DFT results

According to DFT (r2SCAN), cadmium-doped P6₃mc GaN with 2.08% substitution on the gallium sublattice (9.2×10²⁰ dopant atoms/cm³) (periodically repeated neutral impurity with 3m point symmetry, at the pure host's r2SCAN lattice constants) (remark: not checked against measurements) has an interatomic distance from Cd averaged over its first nearest neighbors (1NN) of 2.166 Å, a shortest distance from Cd to an atom in its first coordination shell of 2.162 Å, a length of the longest bond between cadmium and its nearest neighbours of 2.167 Å, a magnitude of the Cd off-centring from the lattice site of 0.01 Å, a supercell magnetic moment per dopant atom of 0.56 Bohr magnetons and a mean NN distance d_NN of the replaced atom (undoped host) of 1.948 Å.